According to HSE06+D3, trigonal In3SeCl7 in P3m1, trigonal has a net spin moment of 0.00 Bohr magnetons per atom.
At the r2SCAN+rVV10 level, rhombohedral SrB2H6 in R3m, rhombohedral shows a net spin moment of 0.00 Bohr magnetons per atom.
At the optB86b-vdW level, orthorhombic PSBr in Ama2, orthorhombic shows a net spin moment of 0.00 Bohr magnetons per atom.
According to HSE06, monoclinic BPO4 in Cm, monoclinic has a net spin moment of 0.00 Bohr magnetons per atom.
According to r2SCAN, orthorhombic RbYbBr3 in Pnma, orthorhombic has a net spin moment of 0.00 Bohr magnetons per atom.
According to PBEsol, tetragonal KBF4 in I-42m, tetragonal has a net spin moment of 0.00 Bohr magnetons per atom.
At the r2SCAN level, monoclinic BaTeO3 in C2/c, monoclinic shows a net spin moment of 0.00 Bohr magnetons per atom.
At the HSE06+D3 level, elpasolite K2NaAlH6 shows a net spin moment of 0.00 Bohr magnetons per atom.